Calculated properties

Crystal, Symmetry, System, Theory, Remark, Core-level Re 4f binding-energy shift (relative to Re on Mo's site at charge +1) [eV], Initial-state part of the Re 4f shift (relative to Re on Mo's site at charge +1) [eV], Final-state (screening) part of the Re 4f shift (relative to Re on Mo's site at charge +1) [eV]
2H-MoS2, P6_3/mmc, "(H_{i} + Re_{Mo}) complex, 2H polytype, at the measured lattice, charge 0, atom: Re with 6 S at 2.33 to 2.87 Å, part of the defect", r2SCAN ΔSCF, "such values missed their lab check, which had only other elements; the frozen core may make Re's shifts too large", -1.35, -1.31, -0.04